DFT results

TASK run on missing O atom near the interface of amorphous Al2O3 with amorphous InGa3Zn2O8, 0.7 Å into the amorphous Al2O3 from interface 1 (remark: one site in one model; shallow levels aren't counted; a lower structure may be missing) finished: stable charge across the gap of amorphous InGa3Zn2O8 = 2 e